DFT results

Within PBEsol on HSE06 geometries, the point defect Se_C in 4H-silicon carbide in P63mc, no. 186 (4H polytype, charge +1, spin 1/2, on the hexagonal site of C, about Cs symmetry, nucleus: Si with 3 C at 1.84 Å and 1 Se at 2.35 Å, with the most spin) (remark: the isotropic part lacks core polarization) is found to have an isotropic HFCC of ²⁹Si of -44.5 MHz and a ²⁹Si dipolar hyperfine coupling T (A∥ = a_iso + 2T) of -26.6 MHz.
The Zn_Si-Se_Si complex in diamond cubic silicon in Fd-3m, no. 227 (charge +1, spin 1/2, about Cs symmetry, nucleus: Si with 4 Si at 2.35 to 2.37 Å, 2.35 Å from the atom with the most spin, mean of 2 alike) was studied in DFT-HSE06 (remark: probably depends on the cell's size; the isotropic part lacks core polarization), where its isotropic HFCC of ²⁹Si equals -5.43 MHz and its ²⁹Si dipolar hyperfine coupling T (A∥ = a_iso + 2T) equals -5.26 MHz.